DFT results

r²SCAN-D4//ωB97X-D3(BJ) run on CH3I → CH2I + H (gas phase) (remark: not checked against measurements) finished: ΔE_diss(0 K) = 4.07 eV
DFT-r2SCAN run on Mg on the Si site at the (011) twin boundary in C54 TiSi2, most stable site, one solute atom per 1.13 nm², with a the shortest axis and c the longest finished: r_min(Mg–Si) measured from the solute = 2.60 Å, r_min(Mg–Ti) measured from the solute = 2.69 Å, Bader charge of solute Mg = 1.52 e, Voronoi polyhedral volume of the Mg solute atom = 15.1 Å3
r²SCAN on r²SCAN+rVV10 geometries run on Al_Hf–V_O pair at the 180° domain wall lying in the (010) plane of the polar o-phase (Pca2₁) of Hf0.5Zr0.5O2, with the tetragonal pattern kept and the polar layers in register, cations ordered in planes that alternate along c, charge +1, defect at (0, 0, 0) and (0.25, -0.25, 0.25) of the non-polar parent's cell, 3-fold O site, one defect per 53 Å² of wall, wall moving with oxygen staying in its cation tetrahedron (remark: not checked against measurements) finished: intrinsic domain-wall motion barrier (no defect) for the same wall area = 0.158 eV
detailed balance with unit sticking on r²SCAN+rVV10//rev-vdW-DF2 run on Al(CH3CH(CH2)CH3)3 adsorbed on Al/Sc-terminated Al3Sc(111) (remark: the same calculation in rev-vdW-DF2 missed its lab check on binding energies) finished: desorption rate constant at 200 °C, log10(k/s⁻¹) = 2.4, desorption rate constant at 300 °C, log10(k/s⁻¹) = 5.2, desorption rate constant at 400 °C, log10(k/s⁻¹) = 7.2
r²SCAN+rVV10 run on low-density amorphous form of SiO2, one Cl2 molecule, at one cell's bottleneck, in a ring of 8 Si and 8 O atoms, centred 2.86 Å from the nearest atom of the undisturbed glass, closest contact Cl to O 2.93 Å, at the transition state (remark: the glass is a bond-switching model) finished: Bader charge q_mol of the molecule = 0.01 e, molecular bond length = 1.976 Å, maximum displacement d_max of any glass atom = 0.19 Å, distortion energy of the glass matrix = 0.08 eV
r²SCAN+rVV10 run on Ta(NMe2)5 adsorbed on amorphous HfO2 with 6.7 OH per nm², coverage 0.84 per nm², intact (remark: one small patch, and a learned potential made the glass; a bond of the surface opens) finished: shortest N_ads–Hf_surf bond distance = 2.41 Å, shortest Ta_ads–O_surf bond distance = 2.05 Å, min. d(H···N), H-bond with surface O-H as the donor = 1.78 Å, largest Δr(Ta–N) upon adsorption = 0.353 Å, largest Δr(C–N) upon adsorption = 0.026 Å, largest Δr(C–H) upon adsorption = -0.011 Å
ωB97M-V/C-PCM//B3LYP-D4 run on cleavage of the Si-N bond in Si(NH2)2(OH)-NHSiH3 (a Si3N4 model cluster) by aqueous F⁻, 3 further explicit waters, etchant at 1 mol/L, associative path (remark: this method missed its lab check) finished: Gibbs free energy change from the separated reactants to the product complex at 25 °C = 15.9 kJ mol⁻¹
HSE06 on r²SCAN geometries run on a-InGaZnO4 (low density, 5.24 g/cc), O atom (bonded to 2 In and 1 Ga; 2.93 Å from the defect) at an O vacancy (charge 0; the missing O was bonded to 2 Ga and 1 Zn; nearest metals Zn at 1.4 Å, Ga at 1.7 Å, Ga at 2.8 Å, Ga at 3.6 Å and In at 3.7 Å) (remark: such values missed their lab check; a learned potential made the glass; the sign means little, as η is near 1) finished: electric quadrupole coupling constant C_Q of the O-17 nucleus = -3.40 MHz
ωB97M-V//ωB97X-D3(BJ) run on gaseous AgCl, name: silver monochloride finished: Ag(5s) character of the attached electron's orbital at the anion's equilibrium geometry = 75 %, Cl(3p) character of the attached electron's orbital at the anion's equilibrium geometry = 9 %, share of the attached electron's orbital in the relaxed anion not accounted for by the isolated atoms' occupied shells = 13 %, √⟨r²⟩ of the excess-electron orbital at the anion's equilibrium structure = 2.3 Å
optB88-vdW//rev-vdW-DF2 run on dissociation of adsorbed CH3NH2 into CH2NH2* and H* on Si-terminated CoSi2(111) (remark: not checked against measurements) finished: ΔE_rxn (species adsorbed separately) = 0.62 eV
rev-vdW-DF2 run on an adlayer of AlCl on Mo(110), 1.12 nm² cell finished: electron work function at a surface coverage of 0.9 nm⁻² = 5.33 eV, mean Bader charge per adsorbate at 0.9 per nm² = 0.31 e, electron work function at a surface coverage of 7.1 nm⁻² = 5.25 eV, mean Bader charge per adsorbate at 7.1 per nm² = 0.30 e, electron work function at a surface coverage of 8.9 nm⁻² = 5.64 eV, mean Bader charge per adsorbate at 8.9 per nm² = 0.36 e
r²SCAN+rVV10 run on borophosphosilicate glass (BPSG) with 3 B and 2 P atoms per 14 Si atoms (Si28B6P4O75 cell), one CO2 molecule, at one cell's lowest site, centred 2.88 Å from the nearest atom of the undisturbed glass, closest contact O to B 2.71 Å, at rest (remark: the glass is a bond-switching model) finished: highest harmonic normal-mode frequency of the gas species with the glass network fixed = 2410 1/cm, harmonic vibrational frequency of the guest's 2nd highest mode with the glass atoms frozen = 1350 1/cm, 3rd highest harmonic frequency of the guest (host atoms fixed) = 640 1/cm, 4th highest harmonic eigenfrequency of the guest with the glass immobilised = 620 1/cm, 5th highest harmonic eigenfrequency of the guest with the glass immobilised = 190 1/cm, 6th highest harmonic eigenfrequency of the guest with the glass immobilised = 120 1/cm
ωB97X-D3(BJ) run on the transition state of the gas-phase ligand exchange MoF6 + SiH2Cl2 → MoHF5 + SiHCl2F, singlet path finished: length of the forming Si–F bond = 2.03 Å, Mayer bond order of the incipient Si···F bond = 0.36
RPBE//r²SCAN+rVV10 run on ZrF4 (β polymorph), (100) surface, reaction ZrH4* → Zr vacancy + ZrH4(g) at a top Zr atom (originally bonded to 6 F), 1.54 nm² cell (remark: not checked against measurements) finished: etch product desorption energy = 1.66 eV
PBE0-D3(BJ) run on gas-phase reaction ZnHBr → Zn + HBr (remark: not checked against measurements) finished: one-step enthalpy of the transition state relative to the reactants at 298 K = 260.2 kJ mol⁻¹, one-step activation entropy at 298 K and 1 bar = 20 J/(mol K)
rev-vdW-DF2 run on an adlayer of SiCl on Si-terminated Mo5Si3(110), 1.01 nm² cell (remark: not checked against measurements) finished: adlayer formation energy per adsorbate at 1.0 nm⁻², from SiH4(g), HCl(g) and H2(g) = -1.48 eV, adlayer formation energy per adsorbate at 2.0 nm⁻², from SiH4(g), HCl(g) and H2(g) = -1.47 eV, adlayer formation energy per adsorbate at 3.0 nm⁻², from SiH4(g), HCl(g) and H2(g) = -1.47 eV, adlayer formation energy per adsorbate at 4.0 nm⁻², from SiH4(g), HCl(g) and H2(g) = -1.43 eV, adlayer formation energy per adsorbate at 6.0 nm⁻², from SiH4(g), HCl(g) and H2(g) = -1.45 eV, adlayer formation energy per adsorbate at 7.0 nm⁻², from SiH4(g), HCl(g) and H2(g) = -1.35 eV